According to PBEsol, Ga3SbS4 (space group No. 139) has a shear modulus (Hill average) of 24.95 GPa, a Young's modulus (Hill average) of 67.13 GPa, an elastic constant C11 of 127.1 GPa, an elastic constant C12 of 41.55 GPa, an elastic constant C13 of 45.98 GPa and an elastic constant C33 of 128.9 GPa.
At the PBEsol level, the (100) surface of ThCu2Ge2 (space group I4/mmm) (8.3 Å film) shows a density of states within about 0.2 eV of the Fermi level of 0.504 states/eV per atom.
According to PBE+D3(BJ), the (110) surface plane of AlN (space group No. 225) (8.6 Å thick film) has an ionization potential of 4.54 eV. Experiment gives AlN (P63mc) an ionisation energy of 9.5 eV (air-exposed epitaxial film, unchanged after sputter and anneal, synchrotron ARUPS).
At the PBEsol level, B1 PbSe shows a calculated band gap of 0.30 eV. In experiments on it, the band gap is 0.26 eV (NaCl type, at L).
At the PBEsol level, Cd4SeS2Te (space group No. 25) shows a calculated band gap of 0.39 eV.
At the r²SCAN level, a P dopant on an O site (5-fold site) in NaRbH2O2 (space group No. 6) ((001) biaxial strain ε∥ = +1% (ordered-cell indexing), 1 of 12 sublattice sites) shows a net spin moment of the cell of 1 μB and a largest spin moment on one atom of 0.084 μB.
At the PBEsol+D3 level, a sheet of Mg2SnBr6 (space group C2/m) (1 layer) shows an ionization potential of 6.34 eV.
According to PBE, SrSi2-type BaSi2 has a shear modulus (Hill average) of 33.42 GPa, a Young's modulus (Hill average) of 82.74 GPa, an elastic constant C11 of 83.74 GPa, an elastic constant C12 of 37.04 GPa, an elastic constant C44 of 42.50 GPa and a Poisson's ratio (Hill average) of 0.238.
According to LDA, the (100) surface plane of Ga3Ru (space group No. 136) (9.6 Å thick film) has a mean distance to the nearest neighbour of 2.436 Å, a distance between the film's outermost nuclei of 8.027 Å and a shortest distance between two atoms of 2.382 Å.
According to r²SCAN, Al8NiTiPt2Co4 (space group No. 44) has a calculated band gap of 0.00 eV.
According to PBE, the (11-20) surface plane of SnGe5 (space group No. 156) (6.3 Å slab, dangling bonds saturated with H) has a calculated band gap of 0.96 eV.
At the rev-vdW-DF2 level, a neutral W vacancy (site 1 of 3) in MoW3Te8 (space group No. 25) (24-atom supercell, elemental reference states) shows a formation energy of 2.37 eV.
At the PBEsol level, the (110) surface plane of AlAg2Sc (space group No. 225) (4.6 Å thick film) shows a mean distance to the nearest neighbour of 2.734 Å, a distance between the film's outermost nuclei of 2.396 Å and a shortest distance between two atoms of 2.717 Å.
According to r²SCAN, a neutral Cd vacancy (site 4 of 5) in MgCd5Se6 (space group P3m1) (48-atom cell) has a mean outward shift of the defect site's first shell of neighbours of -0.161 Å and a largest shift of a host atom of 0.272 Å.
According to PET-MAD-S 1.6 (machine-learned potential), TaZrN2 (space group No. 12) (remark: without LO-TO splitting) has a highest zone-center phonon of 673 cm-1.
According to PBE+D3, the (010) surface plane of BiSbSeTe2 (space group No. 8) (6.4 Å thick film) has an electron affinity of 4.16 eV.